DFT results

At the r2SCAN meta-GGA level, an O atom (bonded to 3 Ga; 2.43 Å from the defect) at an O vacancy holding one H (charge +1; as H on metal; the missing O was bonded to 3 Ga; nearest metals Ga at 1.8 Å, Ga at 1.8 Å, Ga at 2.0 Å, Zn at 2.9 Å and Ga at 3.0 Å) in amorphous gallium zinc oxide with an atomic Ga:Zn ratio of 5:1 (remark: such values missed their lab check; a learned potential made the glass) shows a nuclear quadrupole coupling constant C_Q of ¹⁷O of 4.60 MHz and a quadrupolar asymmetry parameter ηQ of 0.37.

At the r2SCAN with semicore states level, an O atom (bonded to 2 In and 1 Ga at 1.82 to 2.16 Å) in amorphous oxide with a metal composition of In:Ga:Zn = 5:1:6 (defect-free, quenched sample 7) (remark: such values missed their lab check; a learned potential made the glass) shows a nuclear quadrupole coupling constant C_Q of ¹⁷O of 5.67 MHz.

At the r2SCAN with semicore states level, an O atom (bonded to 2 In and 1 Zn at 1.88 to 2.13 Å) in amorphous In-Zn oxide (In:Zn = 1:2) (defect-free, quenched sample 4) (remark: such values missed their lab check; a learned potential made the glass) shows a nuclear quadrupole coupling constant C_Q of ¹⁷O of 2.65 MHz.

At the HSE06 on r2SCAN geometries level, an O atom (bonded to 1 Ga and 3 Zn; 3.19 Å from the defect) at an O vacancy (charge 0; the missing O was bonded to 1 Ga and 3 Zn; nearest metals Zn at 1.4 Å, Zn at 1.8 Å, Zn at 1.9 Å, Ga at 3.0 Å and Zn at 3.4 Å) in amorphous gallium zinc oxide with an atomic Ga:Zn ratio of 1:5 (remark: such values missed their lab check; a learned potential made the glass; includes a lasting rearrangement of the glass) shows a nuclear quadrupole coupling constant C_Q of ¹⁷O of 2.16 MHz.

At the LAK on r2SCAN geometries level, an O atom (bonded to 3 In and 1 Zn; 2.95 Å from the defect) at an O vacancy holding one H (charge +1; as H on metal; the missing O was bonded to 1 In and 2 Ga; nearest metals Ga at 1.6 Å, In at 2.5 Å, Ga at 2.8 Å, Ga at 2.8 Å and In at 3.2 Å) in amorphous oxide with a metal composition of In:Ga:Zn = 2:3:1 (remark: such values missed their lab check; a learned potential made the glass; includes a lasting rearrangement of the glass) shows a nuclear quadrupole coupling constant C_Q of ¹⁷O of 2.42 MHz.

According to HSE06 on r2SCAN geometries, an O atom (bonded to 2 Ga and 2 Zn; 2.92 Å from the defect) at an O vacancy holding two H (charge +2; as one H on metal and a hydroxyl; the missing O was bonded to 3 Ga and 1 Zn; nearest metals Ga at 1.8 Å, Ga at 2.0 Å, Ga at 2.4 Å, Zn at 2.7 Å and Ga at 3.5 Å) in amorphous oxide with a metal composition of In:Ga:Zn = 1:4:1 (remark: such values missed their lab check; a learned potential made the glass) has a nuclear quadrupole coupling constant C_Q of ¹⁷O of 3.21 MHz.

According to LAK on r2SCAN geometries, an O atom (bonded to 1 In, 1 Ga and 1 Zn at 1.82 to 2.26 Å) in amorphous oxide with a metal composition of In:Ga:Zn = 1:1:2 (defect-free, quenched sample 7) (remark: such values missed their lab check; a learned potential made the glass) has a nuclear quadrupole coupling constant C_Q of ¹⁷O of 5.11 MHz.

According to HSE06 on r2SCAN geometries, an O atom (bonded to 1 In and 3 Zn; 3.64 Å from the defect) at an O vacancy (charge +2; the missing O was bonded to 1 In and 3 Zn; nearest metals Zn at 2.1 Å, Zn at 2.1 Å, In at 2.5 Å, Zn at 2.8 Å and In at 3.3 Å) in amorphous indium zinc oxide with an atomic In:Zn ratio of 1:3 (remark: such values missed their lab check; a learned potential made the glass) has a nuclear quadrupole coupling constant C_Q of ¹⁷O of -2.83 MHz.

According to r2SCAN meta-GGA, an O atom (bonded to 1 In, 1 Ga and 1 Zn; 3.33 Å from the defect) at interstitial H (charge -1; as H on metal; nearest metals In at 1.8 Å, In at 2.2 Å, Ga at 3.0 Å, Zn at 3.6 Å and In at 3.7 Å) in amorphous oxide with a metal composition of In:Ga:Zn = 3:2:1 (remark: such values missed their lab check; a learned potential made the glass; usually not the lowest form at this charge; includes a lasting rearrangement of the glass) has a nuclear quadrupole coupling constant C_Q of ¹⁷O of 6.11 MHz and a quadrupolar asymmetry parameter ηQ of 0.42.

According to r2SCAN with semicore states, an O atom (bonded to 2 In and 2 Zn at 2.00 to 2.09 Å) in amorphous indium zinc oxide with an atomic In:Zn ratio of 2:1 (defect-free, quenched sample 7) (remark: such values missed their lab check; a learned potential made the glass) has a nuclear quadrupole coupling constant C_Q of ¹⁷O of -2.07 MHz.

According to HSE06 on r2SCAN geometries, an O atom (bonded to 1 In and 2 Ga; 2.95 Å from the defect) at interstitial H (charge +1; as a hydroxyl; nearest metals Ga at 2.2 Å, Ga at 2.5 Å, In at 2.7 Å, In at 2.8 Å and Ga at 2.8 Å) in amorphous In-Ga oxide (In:Ga = 2:1) (remark: such values missed their lab check; a learned potential made the glass) has a nuclear quadrupole coupling constant C_Q of ¹⁷O of 6.45 MHz.

At the LAK on r2SCAN geometries level, an O atom (bonded to 2 In and 1 Ga; 2.36 Å from the defect) at an O vacancy with one H 2.7 Å away (charge -1; as H on metal; the missing O was bonded to 1 In and 2 Ga; the metals nearest to the vacant site are Ga at 0.8 Å, In at 2.3 Å, Ga at 2.8 Å, Ga at 3.2 Å and Ga at 3.5 Å) in amorphous indium gallium oxide with an atomic In:Ga ratio of 1:2 (remark: such values missed their lab check; a learned potential made the glass; metals trap two of the electrons, and in HSE06 such forms are almost never as stable as charge +1) shows a nuclear quadrupole coupling constant C_Q of ¹⁷O of 3.42 MHz.